Rb2ZnPdF6 [I4/m] | r2SCAN+rVV10 | electron Fröhlich coupling constant α: 8.19 | Fröhlich hole–LO-phonon coupling constant α: 6.82 | static relative permittivity εs entering the polaron model: 6.6 | mean LO-phonon energy ELO: 36 meV